Calculated properties

formula; symmetry; system; method; result
MgHg2CdTe4; I-42m, no. 121; holes; HSE06 + SOC; "Seebeck coefficient at 300 K (doping 1e+18 per cm³) 466 μV/K; Seebeck coefficient at 300 K (doping 1e+19 per cm³) 273 μV/K; Seebeck coefficient at 300 K (doping 1e+20 per cm³) 107 μV/K; Seebeck coefficient at 300 K (doping 1e+21 per cm³) 31 μV/K"
Y2ZrO5; Pnma, no. 62; electron transport; r2SCAN + SOC; "Seebeck coefficient at 900 K (doping 1e+18 per cm³) -610 μV/K; Seebeck coefficient at 900 K (doping 1e+19 per cm³) -412 μV/K; Seebeck coefficient at 900 K (doping 1e+20 per cm³) -222 μV/K; Seebeck coefficient at 900 K (doping 1e+21 per cm³) -74 μV/K"
CuMg2GaSe4; I-42m, no. 121; electron transport; HSE06 + SOC; "Seebeck coefficient at 600 K (doping 1e+18 per cm³) -362 μV/K; Seebeck coefficient at 600 K (doping 1e+19 per cm³) -177 μV/K; Seebeck coefficient at 600 K (doping 1e+20 per cm³) -60 μV/K"
Ca2RhTiO6; P2_1/c, no. 14; -; r2SCAN; "rms displacement at 298 K (Ca, a) 0.082 Å; rms displacement at 298 K (Ca, b) 0.081 Å; rms displacement at 298 K (Ca, c) 0.083 Å; rms displacement at 298 K (Rh, a) 0.050 Å; rms displacement at 298 K (Rh, b) 0.049 Å; rms displacement at 298 K (Rh, c) 0.049 Å"